First-principles data

## PbZr2C MAX phase (10-12)
r2SCAN results
surface energy: 1.67 J m-2

## TlPd5As in P4/mmm
PBEsol results
bulk modulus: 166 GPa

## VMg2N3 in Cmc2_1
PBEsol results
mass per unit volume: 3.28 g/cm^3
signed distance to the hull of all other phases (positive above): -73 meV per atom

## ZnNi3 (213) in I4/mmm
r2SCAN results
surface energy: 2.08 J m-2

## CaVO2 in I41/amd
r2SCAN+U results
mass per unit volume: 4.34 g/cm^3
signed distance to the hull of all other phases (positive above): 64 meV per atom

## IrSc2 (211) in Fd-3m
r2SCAN results
surface energy: 1.58 J m-2

## ZnNi2O4 in I41/a
r2SCAN results
maximum local magnetic moment: 0.86 μ_B
Js: 0.34 T
lowest energy among non-FM spin configurations, referenced to FM: 5 meV per magnetic atom

## BaPtF6 in R-3
r2SCAN results
average volume per atom: 14.2 Å3/atom